Simulation summary

| Formula | Symmetry | Case | Functional | Remark | Result |
|---|---|---|---|---|---|
| monoclinic InGaZnO4 | P2/m, monoclinic | vacant In site next to N incorporated on the O sublattice, Ga and Zn ordered in rows, charge 0, spin 1, on the In site with 6 O at a mean 2.19 Å and the O site with 1 Ga and 3 In at a mean 2.15 Å, about C1 symmetry, nucleus: Ga with 5 O at 1.86 to 2.09 Å, 4.49 Å from the atom with the most spin | HSE | - | ⁶⁹Ga quadrupole coupling constant -17.4 MHz; asymmetry of the EFG tensor 0.22; spin density integrated over the atom's Voronoi cell 0.000 electrons |
| 2H-MoSe2 | - | interstitial Zn | r2SCAN+rVV10 with HSE06 band edges | a further charge may be stable; a lower state may be missing | highest stable charge q 2 e; minimum stable charge state 0.00 e |
| He + Ar system (two neutral atoms in free space) | - | lowest-energy state found, with respect to the isolated atoms | scalar-relativistic LDA | the same calculation in r2SCAN missed its lab check on noble gases' repulsion below 80 eV | interatomic potential at 0.6 Å 75.96 eV; interatomic potential at 0.7 Å 49.00 eV; interatomic potential at 0.8 Å 34.61 eV; interatomic potential at 0.9 Å 25.61 eV; interatomic potential at 1 Å 18.79 eV; interatomic potential at 1.1 Å 13.76 eV |
| bare (110) face of molybdenum | - | reaction SiH2(NEt2)2 → SiH(NEt2)2* + H* (SiH2(NEt2)2 = bis(diethylamino)silane) at a full inhibitor layer of aniline (bound by aniline → C6H6N* + ½ H2; 2.6 per nm²), 1.54 nm² periodic slab model | optB88-vdW//r2SCAN+rVV10 | not checked against measurements; a product has no bond to the surface, and might desorb | reaction energy from the separated reactants to the adsorbed products 0.51 eV |
| α-cristobalite SiO2(101) with single silanols (one OH per surface Si) at 4.9 per nm² | - | reaction O-Hf(MeCp)2(OMe)* + H2O → O-Hf(MeCp)(OH)(OMe)* + MeCpH (co-reactant's ligand exchange; following O-H* + Hf(MeCp)2Me(OMe) → O-Hf(MeCp)2(OMe)* + CH4; the grafted Hf is bonded to one O of the surface), 1.63 nm² simulation cell | transition-state theory on r2SCAN+rVV10 | this method missed its lab check on barriers; a higher saddle may lie on the way | common logarithm of the rate constant in s⁻¹ for the adsorbed reactant to cross the barrier at 300 °C 4.1; common logarithm of the rate constant in s⁻¹ for the adsorbed reactant to cross the barrier at 400 °C 5.4 |
| 4H-SiC | - | Li incorporated on the Si sublattice, 4H, Si(k) site, neutral charge state, 3 unpaired electrons, defect concentration 1×10²⁰ cm⁻³, directionally averaged | PBEsol (partly with r2SCAN force constants) + T-matrix and Boltzmann transport | the same calculation in r2SCAN missed its lab check; leaves out scattering by the defect's spin or reorientation; the change in the bonds probably reaches beyond the atoms calculated; from a small supercell, whose images affect the defect strongly | κph at 300 K for a 20 nm phonon-boundary scattering length 22.6 W/m·K; κph at 300 K for a 100 nm phonon-boundary scattering length 46.0 W/m·K; κph at 300 K for a 1000 nm phonon-boundary scattering length 85.6 W/m·K |
| gas-phase ion-pair formation e⁻ + Si(OEt)3 → Si(OEt)2⁻ + OEt⁺ (rearranged) + e⁻ | - | - | PBE0-D3(BJ)//ωB97X-D3(BJ) | not checked against measurements | 0 K thermochemical limit for the reaction 9.24 eV |
| gas-phase dissociative ionization e⁻ + Ru(EtCp)Et → Ru(EtCp) + C2H5⁺ + 2 e⁻ | - | - | PBE0-D3(BJ)//ωB97X-D3(BJ) | not checked against measurements | 0 K thermochemical limit for the reaction 11.26 eV |
| gaseous AlH3(C2H4)⁻ | - | doublet, anion of: (ethylene)trihydridoaluminium | ωB97X-D3(BJ) | - | r(Al-H) (center to ligand) 1.647 Å; center-to-ligand d_min(Al–C) 2.066 Å; longest centre–ligand distance r_max(Al–C) 2.894 Å; smallest C2H4-Al-H angle 100 degrees; largest C2H4-Al-H angle 124 degrees; H-Al-H bond angle (min.) 110 deg |
| 1,3-dimethylimidazol-2-ylidene adsorbed on TiN(111), with a full layer of NH in the places of the next N | - | undissociated, 1.08 molecules/nm² | r2SCAN+rVV10 | not checked against measurements; an idealized termination | energy of adsorption, negative when adsorption is favorable -0.64 eV |
| gaseous AuCl(PF3) | - | name: chloro(trifluorophosphine)gold | binary-encounter-Bethe (BEB) theory on Hartree-Fock orbitals with an ωB97M-V threshold | not checked against measurements; Hartree-Fock's electronic state may differ from DFT's | electron-impact ionization rate constant (Maxwellian EEDF, Te = 2 eV) 2.6e-16 m³/s; electron-impact ionization rate constant (Maxwellian EEDF, Te = 3 eV) 2.2e-15 m³/s; electron-impact ionization rate constant (Maxwellian EEDF, Te = 5 eV) 1.5e-14 m³/s; electron-impact ionization rate constant (Maxwellian EEDF, Te = 10 eV) 8e-14 m³/s |
| pre-reactive complex for gas-phase ligand exchange between ScCl3 and SiH2Cl2 to form ScHCl2 and SiHCl3 | - | spin singlet | PBE0-D3(BJ)//ωB97X-D3(BJ) | not checked against measurements | ΔH_298 with respect to the isolated reactants -66.8 kJ/mol |
| adsorbate-free Ir (111) facet | - | Si atom (bonded to O and 3 C) of intact adsorbed SiMe3(OMe), surface coverage 0.98 nm⁻² | RPBE ΔSCF on r2SCAN+rVV10 geometries | not checked against measurements | core-level Si 2p3/2 binding-energy shift (relative to Si bonded to O and 3 C in gaseous SiMe3(OMe), after adding the adsorbate-free surface's work function) -0.08 eV |
| vapor-phase SiH2 insertion into a bond of NbI5 producing Nb(SiH2I)I4 | - | - | CCSD(T)//ωB97X-D3(BJ) | the same calculation in ωB97M-V missed its lab check on transition metals' reaction enthalpies; the bond is only partly broken in the product | heat of reaction ΔH at 298 K -242.6 kJ/mol |
| BH2N(C(CH3)(NCH3))(CH3) adsorbed on Rh(111) | - | - | rev-vdW-DF2 | - | ΔE_ZPE,ads -0.03 eV; Bader net charge Q_ads 0.03 e; change in work function due to adsorption of one adsorbate per 1.01 nm² -1.78 eV; wavenumber of the stiffest harmonic adsorbate mode 3090 cm-1 |
| amorphous In-Ga-Zn oxide (In:Ga:Zn = 2:1:3) | - | O atom (neighbours Ga at 1.86 Å (which has 4 O), Ga at 1.86 Å (4 O), In at 2.11 Å (4 O); 3.76 Å from the defect) at an O vacancy holding one H (charge 0; as H on metal; the missing O was bonded to 3 In and 1 Zn; nearest metals In at 2.0 Å, In at 2.1 Å, Zn at 2.4 Å, Zn at 3.2 Å and Zn at 3.2 Å) | r²SCAN | not checked against measurements; a learned potential made the glass; it may ionize in a larger cell; this form is never the stable one in HSE06 | A_iso(¹⁷O) -75.0 MHz; ¹⁷O hyperfine tensor eigenvalue closest to zero -65.0 MHz; ¹⁷O hyperfine principal value (intermediate in magnitude) -66.0 MHz; largest-magnitude principal value of the ¹⁷O hyperfine tensor -93.0 MHz |
| the aqueous oxidation of the Si-Si bond of Si(OH)3-SiH2BH3⁻ (a cluster model of boron-doped silicon) by peracetic acid | - | 3 further explicit waters, etchant at 1 mol/L, one-step oxidation | r2SCAN-D4/SMD//B3LYP-D4 | this method missed its lab check | Gibbs free energy barrier at 25 °C (largest rise from the reactants or any preceding minimum) 43.0 kJ/mol; log10 of the Eyring rate constant per bond (s⁻¹) at 25 °C and 1 M etchant 5.3 |
| reaction Ti(CH3)2(Cp)* → Ti(CH3)2* + (Cp)* on Si-terminated C54-TiSi2(111) | - | - | RPBE//rev-vdW-DF2 | the path may rise further; only an estimate, as no saddle converged | activation barrier relative to the adsorbed reactant 1.36 eV |
| cubic C | Fd-3m, cubic | substitutional Ce, q = +2, defect density 1×10²⁰ cm⁻³, without phonon-carrier scattering | HSE06 (partly with r2SCAN force constants) + T-matrix and Boltzmann transport | the same calculation in r2SCAN missed its lab check on dopants that give free carriers; from a small supercell, whose images affect the defect strongly | lattice thermal conductivity κL at 200 K 551 W/m·K; lattice thermal conductivity κL at 400 K 377 W/m·K; lattice thermal conductivity κL at 600 K 354 W/m·K |
| Na + W system (two neutral atoms in free space) | - | lowest state found, impact parameter b = 0, vs. Ecm | scalar-relativistic ωB97M-V | not checked against measurements | apsis of the collision at 300 eV 0.740 Å; apsis of the collision at 1000 eV 0.527 Å; apsis of the collision at 3000 eV 0.3621 Å |
| vacancy-compensated Ba-doped Pca2₁ ZrO2, Ba on 6.25% of cation sites and vacancies on 3.12% of O sites | - | (001) thin film under -2% epitaxial strain, equal biaxial, one Zr30Ba2O62 SQS supercell, single-domain, Cartesian 1 along the longest lattice vector of the polar cell, 3 along +P with fluorite as the zero of polarization | GGA-PBEsol | not checked against measurements; functionals disagree widely | stress-form piezoelectric constant (e33) -1.09 C m⁻² |
| body-centered cubic W | - | orientation-averaged, single crystal, diffuse surface scattering (p = 0) | r2SCAN + a Boltzmann size-effect model | - | thin-film resistivity at 295 K and 5 nm thickness 13.1 μΩ-cm; thin-film resistivity at 295 K and 10 nm thickness 9.24 μΩ-cm; thin-film resistivity at 295 K and 20 nm thickness 7.09 μΩ-cm; thin-film resistivity at 295 K and 50 nm thickness 5.74 μΩ-cm |
| gas-phase dissociative ionization e⁻ + Mo(EtCp)2H2 → Mo(EtCp)H2⁺ (rearranged) + EtCp + 2 e⁻ | - | - | B2GP-PLYP-D3(BJ)//ωB97X-D3(BJ) | not checked against measurements | 0 K thermochemical limit for the reaction 11.84 eV |
| amorphous ternary oxide containing indium and gallium in a mole ratio of 1 to 5 | - | O atom (neighbours Ga at 1.84 Å (which has 4 O), Ga at 1.90 Å (5 O), Ga at 2.00 Å (5 O)), defect-free, melt-quenched sample 2 | r²SCAN | not checked against measurements; a learned potential made the glass | initial-state O 1s binding energy relative to the average for oxygen in the defect-free film -0.01 eV |